{"compound": "Np(OH)2Cl", "space_group": "P21/m", "method": "r²SCAN", "formation energy from the elements [eV/atom]": -2.2}
{"compound": "CoNi3", "space_group": "No. 129", "method": "r²SCAN", "formation energy from the elements [eV/atom]": 0.0}
{"compound": "Cs2HfTe3O12", "space_group": "R-3m", "method": "r²SCAN", "formation energy from the elements [eV/atom]": -1.8}
{"compound": "Mg3Rh2Ga3", "space_group": "Cmcm", "method": "r²SCAN", "formation energy from the elements [eV/atom]": -0.5}
{"compound": "Sc12AgIn3", "space_group": "P4/mmm", "method": "r²SCAN", "formation energy from the elements [eV/atom]": -0.3}
{"compound": "Y5Rh4In", "space_group": "No. 123", "method": "r²SCAN", "formation energy from the elements [eV/atom]": -0.8}
{"compound": "NdNi2Si2", "space_group": "I4/mmm", "method": "r²SCAN", "formation energy from the elements [eV/atom]": -0.8}
{"compound": "K3Er3ZrSe8", "space_group": "No. 166", "method": "r2SCAN+rVV10", "formation energy from the elements [eV/atom]": -1.9}
{"compound": "NaYSiS4", "space_group": "P21", "method": "r²SCAN", "formation energy from the elements [eV/atom]": -1.6}
{"compound": "Sm3Os2O10", "space_group": "No. 2", "method": "r²SCAN", "formation energy from the elements [eV/atom]": -2.5}
{"compound": "Rb5Au2OCl", "space_group": "Immm", "method": "r2SCAN+rVV10", "formation energy from the elements [eV/atom]": -0.9}
{"compound": "Ru2OF5", "space_group": "P3121", "method": "r²SCAN", "formation energy from the elements [eV/atom]": -1.8}